Computed values

At the r2SCAN+rVV10 level, one Kr atom in GeSe₂ glass (single-cell bottleneck, center-to-nearest-atom distance 2.23 Å in the pristine glass, closest approach 3.14 Å between Kr and Se, evaluated at the transition state) (remark: a learned potential made the glass) shows a highest harmonic frequency of the guest (host atoms fixed) of 120 cm⁻¹ and a 2nd highest harmonic eigenfrequency of the guest with the glass immobilised of 90 cm⁻¹. According to r2SCAN+rVV10, one N2 molecule in Ga₂O₃ glass (at one cell's bottleneck, in a ring of 5 Ga and 5 O atoms, centred 1.68 Å from the nearest atom of the undisturbed glass, closest contact N to O 2.17 Å, at the transition state) (remark: a learned potential made the glass; for the intact gas, which may also react with the glass; a lower path may be missing) has a highest harmonic frequency of the guest (host atoms fixed) of 2340 cm⁻¹, a 2nd highest harmonic eigenfrequency of the guest with the glass immobilised of 420 cm⁻¹, a harmonic wavenumber ν̃ of the 3rd highest guest mode in a rigid glass matrix of 390 cm⁻¹, a 4th highest harmonic eigenfrequency of the guest with the glass immobilised of 350 cm⁻¹ and a 5th highest harmonic eigenfrequency of the guest with the glass immobilised of 270 cm⁻¹. According to r2SCAN+rVV10, one He atom in Y₂O₃ glass (at one cell's bottleneck, in a ring of 3 Y and 3 O atoms, centred 1.68 Å from the nearest atom of the undisturbed glass, closest contact He to O 2.08 Å, at the transition state) (remark: a learned potential made the glass; bonds of the glass change) has a highest harmonic frequency of the guest (host atoms fixed) of 790 cm⁻¹ and a 2nd highest harmonic eigenfrequency of the guest with the glass immobilised of 650 cm⁻¹.